Simulation summary

LDA predicts that CdZnO2 [P-4m2] has a density of 6.497 g/cm³, an avg. NN distance r_NN of 2.011 Å, a unit cell dimension a of 3.321 Å, a cell length c of 4.863 Å and an average nearest-neighbor distance around Cd (CN = 4) of 2.166 Å.
PBE+D3(BJ) gives ZrSnSe2S2 [P2/m] (superlattice with a 2 + 2 repeat) an average nearest-neighbor distance around S (CN = 3) of 2.594 Å and an average nearest-neighbor distance around Se (CN = 3) of 2.704 Å.
PBE+D3(BJ) gives a freestanding sheet of ScBiSe2Te (bilayer, one layer rotated by 180°, Te directly above Sc) a calculated electronic band gap of 0.1 eV.
r²SCAN predicts that a freestanding sheet of PtO2 (bilayer, one layer rotated by 180°, O over deeper-lying O) has an electron affinity χ of 5.5 eV.
PET-OMat-S (machine-learned potential) predicts that Ni2Pd2SiGe3 [Pm] (superlattice with a 1 + 1 repeat) has a Debye characteristic temperature from elastic data of 322.9 K.
SevenNet-l3i5 (machine-learned potential) gives Ni2MnFe [P-6m2] (superlattice with a 1 + 1 repeat) an E_form of 0.0 eV per atom.
LDA gives a sheet of WSeTe (remark: doubtful) a VBM depth below vacuum of 4.9 eV.
GFN1-xTB (tight binding) gives TiWSe4 [P-6m2] (remark: doubtful: it relaxed to a cell whose proportions differ from the given one's by over 8%) an average volume per atom of 19 Å^3/atom.
MACE-MPA-0 (machine-learned potential) predicts that KTlPb2I6 [Amm2] (1 + 1 superlattice) has an average volume per atom of 44 Å^3/atom.
GFN1-xTB (tight binding) gives InAl3P4 [Amm2] an average volume per atom of 23 Å^3/atom.
WC gives PdNiGe2 [Pmc2_1] an electronic DOS in a window of about ±0.4 eV centered on the Fermi energy of 0.285 states/eV per atom.
HSE06@PBE predicts that a freestanding sheet of Ga2TeSe (remark: doubtful) has an electron affinity χ of 3.5 eV.
GGA-PBE gives tetragonal perovskite PbTiO3 a reciprocal of the direction-averaged inverse hole effective mass of 0.604 m_e.
GGA-PBE gives SrCaNCl [R3m] (remark: doubtful) a reciprocal of the direction-averaged inverse hole effective mass of 2.691 m_e.
PBE+D3(BJ) predicts that a freestanding sheet of VS2 (bilayer, 0° twist, S at the hollow site) has a unit cell dimension a of 3.137 Å, an avg. NN distance r_NN of 2.343 Å, a separation of the outermost nuclei along the surface normal of 8.774 Å and an interlayer separation d (center to center) of 5.789 Å.
MACE-MPA-0 (machine-learned potential) gives Hf2Mo2CN3 [P3m1] a Voigt–Reuss–Hill shear modulus of 111.4 GPa, an E_VRH of 292.8 GPa, a C11 of 405.1 GPa, a C12 of 174.0 GPa, a C13 of 169.8 GPa and a C33 of 550.9 GPa.
PET-OMat-S (machine-learned potential) predicts that LiCdB2 [P-3m1] (superlattice with a 4 + 4 repeat) has an average volume per atom of 13 Å^3/atom.
GGA-PBEsol predicts that Pd2Ni2SeSTe2 [P3m1] (superlattice with a 1 + 1 repeat) has an electronic DOS in a window of about ±0.4 eV centered on the Fermi energy of 0.600 states/eV per atom.
r2SCAN+D3(BJ) gives In3GaTe2SeS [P3m1] (superlattice with a 3 + 3 repeat) an E_form of -0.5 eV per atom.
LDA gives a freestanding sheet of MnS2 (bilayer, one layer rotated by 180°, S directly above S) a total magnetic moment per atom of 0.9 μB/atom.
Measurements on LiTaO3 (R3c) find a band gap of 4.7 eV. GGA-PBEsol gives LiNbO3-type LiTaO3 a calculated electronic band gap of 3.7 eV.
PBEsol+D3 gives La2AlGaO6 [P4/mmm] (superlattice with a 1 + 1 repeat) an electron effective mass m* of 0.53 m_e.
r²SCAN predicts that Zn3SSe2 [I-4m2] has a reciprocal of the direction-averaged inverse hole effective mass of 0.342 m_e.
LDA predicts that AgPtCuAl [P4/mmm] (superlattice with a 2 + 2 repeat) has an average volume per atom of 14 Å^3/atom.